First-principles data

NbTa₂O₈ [P-1]; DFT-r2SCAN; modulus of rigidity: 77 GPa; Young's modulus E: 201 GPa